- MgHgZn2S4 (space group R3m): rMS-RPBEl (remark: doubtful: it includes the strain energy of another functional's geometry) formation energy -0.69 eV/atom
- BaCa4Te3Se2 (space group Cm): DFT-PBEsol formation energy -1.79 eV/atom
- MgMnF4 (space group C2/c): DFT-HSE06 formation energy -3.26 eV/atom
- Co3Pd4Ni (space group P-6m2): DFT-HSE06 formation energy -0.16 eV/atom
- ScSnTe (space group P4/nmm): PET-MAD-S 1.6 (machine-learned potential) formation energy -0.91 eV/atom
- Sc2AgGa (space group P4/mmm): DFT-r2SCAN formation energy -0.49 eV/atom
- Co3Zn2Ge2 (space group R-3m): DFT-r2SCAN formation energy -0.03 eV/atom
- Ag7Cu2 (space group P-3m1): DFT-r2SCAN formation energy 0.06 eV/atom
- ScTiSnN (space group P63mc): MACE-MPA-0 (machine-learned potential) formation energy -1.22 eV/atom
- TaPt2S3Se3 (space group Cm), ultrathin sheet, layer number N = 1: SCAN+rVV10 (remark: doubtful: it includes the strain energy of another functional's geometry) formation energy -0.55 eV/atom
- Ga2AlNP2 (space group I-4m2): DFT-PBEsol formation energy -0.33 eV/atom
- CrIn2Se2S2 (space group Imma): PET-OMat-S (machine-learned potential) formation energy -0.53 eV/atom
- Hf2Zr2Ni3As8 (space group P-4m2): DFT-HSE06 formation energy -0.84 eV/atom
- CaLu2O4 (space group Cmcm): mBEEF (remark: doubtful: it includes the strain energy of another functional's geometry) formation energy -3.61 eV/atom
- La6ZnIn5 (space group Cmmm): AM05 (remark: doubtful: it includes the strain energy of another functional's geometry) formation energy -0.44 eV/atom
- Ba5SrSO5 (space group Cm): DFT-HSE06 formation energy -2.47 eV/atom